Computed values

We ran vdW-DF2 on TaBS (space group R-3m) (remark: doubtful: it includes the strain energy of another functional's geometry) and found that its formation enthalpy is -0.87 eV atom⁻¹.
When LaYLuF3Br6 (space group Cm) is calculated with rVV10, the formation enthalpy is -2.85 eV atom⁻¹.
When RbLiPdF6 (space group P312) is calculated with WC (remark: doubtful: it includes the strain energy of another functional's geometry), the formation enthalpy is -2.12 eV atom⁻¹.
We ran LAK on Pt2AgGa2 (space group P-3m1) (remark: doubtful: it includes the strain energy of another functional's geometry) and found that its formation enthalpy is -0.43 eV atom⁻¹.
We ran r2SCAN+D3(BJ)-ATM on cesium hexachloroantimonate (CsSbCl6) (space group R-3) and found that its formation enthalpy is -1.36 eV atom⁻¹.
When ZnSnSe3 (space group R-3) is calculated with r²SCAN, the formation enthalpy is -0.50 eV atom⁻¹.
We ran LDA on WRu2Cu (space group Fm-3m) and found that its formation enthalpy is 0.11 eV atom⁻¹.
We ran HSE06 on copper germanide (Cu3Ge) (space group I4/mmm) (remark: doubtful: it includes the strain energy of another functional's geometry) and found that its formation enthalpy is -0.01 eV atom⁻¹.
When MgBeZn2Te4 (space group R3m) is calculated with PET-OMAD-S (machine-learned potential), the formation enthalpy is -0.46 eV atom⁻¹.
We ran PET-OMAD-S (machine-learned potential) on Ge3P4 (space group P-43m) and found that its formation enthalpy is 0.02 eV atom⁻¹.
When ZnAgGaTe3 (space group Cm) is calculated with r²SCAN, the formation enthalpy is -0.40 eV atom⁻¹.
When yttrium fluoroselenide (YSeF) (space group P-6m2) is calculated with RPA@r2SCAN, the formation enthalpy is -3.16 eV atom⁻¹.
When BaSrMg4In2Ga2 (space group Amm2) is calculated with HSE06, the formation enthalpy is -0.35 eV atom⁻¹.
When TiCuPtAl (space group F-43m) is calculated with HSE06, the formation enthalpy is -0.84 eV atom⁻¹.
We ran PET-MAD-S 1.6 (machine-learned potential) on Cu4Si (space group Im-3m) and found that its formation enthalpy is 0.33 eV atom⁻¹.
We ran r2SCAN+D3(BJ) on Al4PAs2Sb (space group P-4m2) and found that its formation enthalpy is -0.50 eV atom⁻¹.
When Y2Sc3AgSe8 (space group R3m) is calculated with BEEF-vdW, the formation enthalpy is -1.57 eV atom⁻¹.
When Mg4AgAl (space group I422) is calculated with PBEsol, the formation enthalpy is -0.08 eV atom⁻¹.
When GaB4P5 (space group R3m) is calculated with r²SCAN, the formation enthalpy is -0.32 eV atom⁻¹.
We ran RPA@r2SCAN on La3Ag2Al (space group P-3m1) and found that its formation enthalpy is -0.26 eV atom⁻¹.
When Pd2AuCu (space group P4/mmm) is calculated with r2SCAN+D3(BJ), the formation enthalpy is -0.11 eV atom⁻¹.
When Ba3SrZnAu (space group Pmm2) is calculated with MACE-MPA-0 (machine-learned potential), the formation enthalpy is -0.25 eV atom⁻¹.
We ran BEEF-vdW on dimolybdenum carbide (Mo2C) (space group P-3m1) and found that its formation enthalpy is -0.09 eV atom⁻¹. Experimentally, Mo2C (phase not stated) has a formation enthalpy of -10.9 kcal/mol (298 K).
When InGaBSb3 (space group Imm2) is calculated with PET-MAD-S 1.6 (machine-learned potential), the formation enthalpy is 0.12 eV atom⁻¹.